## monoclinic LaBi₃Mo₄N₁₂ in C2, #5
HSE06 results
calculated bandgap: 1.86 eV